DFT results

We ran PBE on InNaO2 in #166 (+2.4% biaxial strain in the (0001) plane, other dimensions held) and found that its static dielectric constant is 12.9. When Au3NbSe4 in P-43m is calculated with r²SCAN (remark: doubtful), the static dielectric constant is 8.5. We ran PBE on InScN2 in #166 and found that its static dielectric constant is 49.3. We ran r2SCAN+D3(BJ) on rutile TiO2 in #136 and found that its static dielectric constant is 317.0. As measured, it has a static permittivity of 100 (rutile, 298 K). When rutile HfO2 in P42/mnm (+3.6% biaxial strain in the (001) plane, other dimensions held) is calculated with PBE, the static dielectric constant is 51.5. As measured, HfO2 (phase not stated) has a static permittivity of 25 (gate dielectric). When vacancy-ordered double perovskite SnRb2Cl6 (+3% uniaxial strain along [110]) is calculated with r²SCAN, the static dielectric constant is 6.7. When Rb4GaNbF12 in P-3m1 is calculated with PBEsol, the static dielectric constant is 7.1. We ran r²SCAN on Al2PAs in #115 and found that its static dielectric constant is 9.8. When TiHfO4 in #141 (on the lattice of HfSiO4) is calculated with PBE (remark: doubtful), the static dielectric constant is 19.6. Experiment gives unstrained TiHfO4 (phase not stated) a static permittivity of 34.6 (ceramic, furnace-cooled (low) form). When zinc-blende ZnTe (-1.5% biaxial strain in the (001) plane, other dimensions held) is calculated with PBE (remark: doubtful), the static dielectric constant is 11.5. Experimentally, unstrained ZnTe (cubic, F-43m) has a static permittivity of 10.4 (300 K). We ran PBEsol on HfIn2MgO6 in #164 (+0.75% uniaxial strain along [11-20]) and found that its static dielectric constant is 19.6. We ran PBEsol on anhydrite (CaSO4) in Cmcm (-1.5% biaxial strain in the (010) plane) and found that its static dielectric constant is 7.0. In experiments on unstrained CaSO4 (anhydrite, Cmcm), the static permittivity is 6.3.